Task: estimate the DFT (PBEsol) result for a film with its surfaces parallel to the (001) planes of Fe3 Ni2 (about 13 Å thick ({100} on the underlying tetragonal axes), with Pt for the outermost Ni).
Answer: net moment 1.81 μB per atom

Q: What does WC give for a (110) film of Ni (about 7 Å thick)?
A: The net moment is 0.66 μB per atom.